When the (0001) surface of Nb2CP (P63/mmc) (ending in half a plane of P over Nb) is calculated with DFT-r2SCAN, the work function is 5.5 eV. We ran DFT-r2SCAN on the (001) surface plane of C11b molybdenum disilicide (Si termination above Mo) and found that its work function is 4.6 eV. Experimentally, MoSi2 (I4/mmm) has a work function of 4.73 eV. When the (010) surface plane of orthorhombic Ag2HgSnTe2Se2 (#42) (Ag2Te2 termination above HgSnSe2) is calculated with r2SCAN+rVV10, the work function is 5.3 eV. When the (100) surface of Li2MgIr (P-43m) (ending in Li3Mg over 2 Li) is calculated with DFT-r2SCAN, the work function is 3.1 eV. We ran DFT-r2SCAN on the (301) surface plane of monoclinic Sc5O2 (#15) (Sc5O2 termination above Sc5O2) and found that its work function is 3.1 eV. When the (10-11) surface plane of Mn5Si3-type Zr5Si3 (Si termination above Zr) is calculated with DFT-r2SCAN, the work function is 3.4 eV. We ran DFT-r2SCAN on the (110) surface of LiCa2C3H (P4/mbm) (ending in Ca over C) and found that its work function is 3.3 eV. When the (211) surface plane of orthorhombic HoCrB4 (#55) (HoCrB4 termination above HoCrB4) is calculated with DFT-r2SCAN, the work function is 4.2 eV.